First-principles data

crystal  symmetry  case  observed  theory  calculated band-gap energy [eV]
gold  Fm-3m, No. 225  +3% [001] uniaxial strain, lateral dimensions fixed  unstrained Au (Fm-3m): band gap = 0 eV (a metal, no gap)  HSE06  0.00